Crystal  Space group  System  Method  Conduction-band effective mass [mₑ]
PbTiBa2O6  P4mm  -  PBEsol+U  0.43
Sr2ZrSnO6  Amm2  -  PBEsol  0.32
ordered Ge0.5Si2.5N4  Pm  -  PBE  0.46
AlGa3Zn2O8  R-3m  +1.5% (0001) biaxial strain  PBEsol  0.25